Calculated properties

crystal, space group, functional, remark, result
Ga6P5N, Cm, MACE-MPA-0 (machine-learned potential), -, "Hill-averaged shear modulus GH 28.26 GPa; modulus of elasticity (Hill average) 72.49 GPa; highest Γ-point phonon frequency of the simulation cell 463.2 cm⁻¹; energy of mixing ΔE_mix (reference states: GaP and GaN, both in space group R-3m) 20.71 meV/atom"
InAlO3, R3c, SevenNet-l3i5+D3(BJ) (machine-learned potential), -, Hill-averaged shear modulus GH 97.26 GPa; modulus of elasticity (Hill average) 245.9 GPa; elastic constant C11 363.2 GPa; elastic constant C12 151.6 GPa; elastic constant C13 86.83 GPa; elastic constant C33 240.1 GPa
HfZrN2, C2/m, PET-OMat-S (machine-learned potential), -, Hill-averaged shear modulus GH 132.1 GPa; modulus of elasticity (Hill average) 335.8 GPa; isotropic Poisson ratio (VRH) 0.272
AlGaPSb, Pm, PET-OMat-S (machine-learned potential), -, Hill-averaged shear modulus GH 32.34 GPa; modulus of elasticity (Hill average) 81.52 GPa; isotropic Poisson ratio (VRH) 0.260; estimated Vickers hardness (empirical correlation) 4.883 GPa; longitudinal wave speed cL in a polycrystal 4.939 km/s; transverse wave speed cT in a polycrystalline solid 2.811 km/s
In3Se2S, Cm, PET-OMat-S+D3(BJ) (machine-learned potential), -, Hill-averaged shear modulus GH 15.96 GPa; modulus of elasticity (Hill average) 40.23 GPa
MgCdZn3S5, R3m, PET-OMat-S (machine-learned potential), -, Hill-averaged shear modulus GH 25.66 GPa; modulus of elasticity (Hill average) 67.51 GPa; elastic constant C11 95.57 GPa; elastic constant C12 45.32 GPa; elastic constant C13 38.18 GPa; elastic constant C33 115.0 GPa
Ba3SrSi8, R32, GGA-PBE, -, "Hill-averaged shear modulus GH 33.89 GPa; modulus of elasticity (Hill average) 84.04 GPa; highest Γ-point phonon frequency of the simulation cell 367.0 cm⁻¹; energy of mixing ΔE_mix (reference states: BaSi2 and SrSi2, both in space group P4332) 0.195 meV/atom; isotropic Poisson ratio (VRH) 0.240; longitudinal wave speed cL in a polycrystal 4.977 km/s"
Sb4SeTe5, Cm, MACE-MPA-0 (machine-learned potential), -, Hill-averaged shear modulus GH 12.26 GPa; modulus of elasticity (Hill average) 30.41 GPa
SnHfGeSiO8, Pm, MACE-MPA-0+D3(BJ) (machine-learned potential), -, Hill-averaged shear modulus GH 114.2 GPa; modulus of elasticity (Hill average) 291.0 GPa; highest Γ-point phonon frequency of the simulation cell 829.2 cm⁻¹; isotropic Poisson ratio (VRH) 0.274; longitudinal wave speed cL in a polycrystal 7.282 km/s; transverse wave speed cT in a polycrystalline solid 4.065 km/s
Ni2Al5, P63/mmc, EAM (force field), doubtful: it relaxed to a cell whose proportions differ from the given one's by over 8%, Hill-averaged shear modulus GH 24.43 GPa; modulus of elasticity (Hill average) 66.96 GPa; elastic constant C11 117.0 GPa; elastic constant C12 68.64 GPa; elastic constant C13 72.11 GPa; elastic constant C33 115.1 GPa
Pt2Co2Ga3Al3, Pm, PET-OMat-S (machine-learned potential), -, Hill-averaged shear modulus GH 61.56 GPa; modulus of elasticity (Hill average) 160.2 GPa; highest Γ-point phonon frequency of the simulation cell 357.8 cm⁻¹
BaGaO2F, P4/mmm, SevenNet-l3i5 (machine-learned potential), -, Hill-averaged shear modulus GH 72.15 GPa; modulus of elasticity (Hill average) 180.2 GPa; elastic constant C11 206.2 GPa; elastic constant C12 109.6 GPa; elastic constant C13 68.00 GPa; elastic constant C33 183.4 GPa
Mn4Sb3As, P-6m2, PET-OMat-S (machine-learned potential), -, Hill-averaged shear modulus GH 38.00 GPa; modulus of elasticity (Hill average) 93.89 GPa; highest Γ-point phonon frequency of the simulation cell 238.0 cm⁻¹; isotropic Poisson ratio (VRH) 0.235; longitudinal wave speed cL in a polycrystal 3.914 km/s; transverse wave speed cT in a polycrystalline solid 2.303 km/s
In6As3SbP2, P31m, GGA-PBEsol, doubtful, Hill-averaged shear modulus GH 23.20 GPa; modulus of elasticity (Hill average) 61.14 GPa; isotropic Poisson ratio (VRH) 0.318; estimated Vickers hardness (empirical correlation) 3.503 GPa; longitudinal wave speed cL in a polycrystal 4.013 km/s; transverse wave speed cT in a polycrystalline solid 2.074 km/s
Hg4SeS3, P-43m, Stillinger-Weber (force field), -, "Hill-averaged shear modulus GH 22.68 GPa; modulus of elasticity (Hill average) 60.82 GPa; energy of mixing ΔE_mix (reference states: HgSe and HgS, both in space group F-43m) 2.905 meV/atom; isotropic Poisson ratio (VRH) 0.341; longitudinal wave speed cL in a polycrystal 3.460 km/s; transverse wave speed cT in a polycrystalline solid 1.699 km/s"
Pb4SeS3, Pm-3m, PET-OMat-S (machine-learned potential), -, "Hill-averaged shear modulus GH 24.87 GPa; modulus of elasticity (Hill average) 63.70 GPa; energy of mixing ΔE_mix (reference states: PbS and PbSe, both in space group Fm-3m) 10.60 meV/atom; isotropic Poisson ratio (VRH) 0.281; longitudinal wave speed cL in a polycrystal 3.302 km/s; transverse wave speed cT in a polycrystalline solid 1.824 km/s"
BaNbSbO6, P312, MACE-MPA-0 (machine-learned potential), -, Hill-averaged shear modulus GH 35.63 GPa; modulus of elasticity (Hill average) 92.90 GPa; highest Γ-point phonon frequency of the simulation cell 683.3 cm⁻¹; isotropic Poisson ratio (VRH) 0.303; longitudinal wave speed cL in a polycrystal 5.023 km/s; transverse wave speed cT in a polycrystalline solid 2.668 km/s
SnSi2N4, P21/m, PET-OMAD-S (machine-learned potential), -, Hill-averaged shear modulus GH 62.34 GPa; modulus of elasticity (Hill average) 168.4 GPa; isotropic Poisson ratio (VRH) 0.350; estimated Vickers hardness (empirical correlation) 9.413 GPa; longitudinal wave speed cL in a polycrystal 7.813 km/s; transverse wave speed cT in a polycrystalline solid 3.749 km/s
InGaNAs, Pmc21, PET-OMat-S (machine-learned potential), -, "Hill-averaged shear modulus GH 30.91 GPa; modulus of elasticity (Hill average) 81.91 GPa; highest Γ-point phonon frequency of the simulation cell 464.5 cm⁻¹; energy of mixing ΔE_mix (reference states: In2NAs and Ga2NAs, both in space group Pmc21) 65.8 meV/atom; isotropic Poisson ratio (VRH) 0.325; estimated Vickers hardness (empirical correlation) 4.667 GPa"
Ag2CuSn, P21/m, SevenNet-0 (machine-learned potential), -, Hill-averaged shear modulus GH 10.78 GPa; modulus of elasticity (Hill average) 30.94 GPa
ZnHfO3, R3c, GGA-PBE, -, Hill-averaged shear modulus GH 77.23 GPa; modulus of elasticity (Hill average) 200.3 GPa; elastic constant C11 288.3 GPa; elastic constant C12 127.2 GPa; elastic constant C13 105.6 GPa; elastic constant C33 237.8 GPa
CaSn3SeS3, P4/mmm, GGA-PBEsol, -, "Hill-averaged shear modulus GH 31.17 GPa; modulus of elasticity (Hill average) 79.66 GPa; highest Γ-point phonon frequency of the simulation cell 219.8 cm⁻¹; energy of mixing ΔE_mix (reference states: CaSn3Se4 and CaSn3S4, both in space group Pm-3m) 13.18 meV/atom"
TiTaAl4, Amm2, PET-OMAD-S (machine-learned potential), -, Hill-averaged shear modulus GH 73.84 GPa; modulus of elasticity (Hill average) 184.3 GPa; isotropic Poisson ratio (VRH) 0.248; longitudinal wave speed cL in a polycrystal 6.083 km/s; transverse wave speed cT in a polycrystalline solid 3.521 km/s; ΘD (elastic) 465.2 K
ScIn3O6, R3, GGA-PBE, -, Hill-averaged shear modulus GH 63.34 GPa; modulus of elasticity (Hill average) 167.4 GPa; elastic constant C11 265.4 GPa; elastic constant C12 135.8 GPa; elastic constant C13 103.5 GPa; elastic constant C33 211.4 GPa